Computed values

Na$_{4}$AgAu intermetallic in P4/mcc, no. 124 by r2SCAN meta-GGA → formation energy -0.15 eV/atom
Sc$_{2}$Ta$_{2}$C$_{3}$N in R-3m, no. 166 by r2SCAN meta-GGA → formation energy -1.15 eV/atom
Na$_{3}$C$_{6}$S in Immm, no. 71 by GGA-PBEsol → formation energy -0.29 eV/atom
potassium cobalt oxide (KCoO$_{2}$) in R-3m, no. 166, spin polarisation off by r2SCAN+U → formation energy -1.36 eV/atom
SiB$_{6}$ (silicon hexaboride) in R-3m, no. 166 by GGA-PBEsol → formation energy 0.07 eV/atom; vs observed: SiB6 (phase not stated): formation enthalpy = -122 kJ/mol
WBeSiC$_{2}$ in P3m1, no. 156 by r2SCAN meta-GGA → formation energy 0.14 eV/atom
Bi2Zn3O6 in I-43m by HSE06 hybrid DFT → formation energy -1.30 eV/atom
zircon-type NbBO$_{4}$ by r2SCAN+rVV10 → formation energy -2.86 eV/atom
magnesium tungsten oxide (Mg$_{2}$W$_{3}$O$_{8}$) in P2$_{1}$3, no. 198 by r2SCAN meta-GGA → formation energy -2.30 eV/atom
Al2SnSb2 in Pnma by HSE06+D3 → formation energy -0.10 eV/atom
LiCr(TeO$_{3}$)$_{2}$ in P3, no. 143 by r2SCAN+U → formation energy -1.66 eV/atom
cesium potassium gallium arsenide (Cs$_{2}$K$_{5}$GaAs$_{2}$) in C2/m, no. 12 by r2SCAN meta-GGA → formation energy -0.35 eV/atom
VO2 in I4/m by r2SCAN+U → formation energy -2.40 eV/atom; vs observed: VO2 (P21/c): formation enthalpy = -717.6 kJ/mol (298.15 K)
Lu$_{3}$Pt$_{4}$ intermetallic in R-3, no. 148 by r2SCAN meta-GGA → formation energy -1.32 eV/atom
CsGe$_{2}$Cl$_{5}$ in Pmn2$_{1}$, no. 31 by r2SCAN+rVV10 → formation energy -1.34 eV/atom
Mg$_{3}$B$_{2}$O$_{2}$ in R-3m, no. 166 by r2SCAN+rVV10 → formation energy -1.77 eV/atom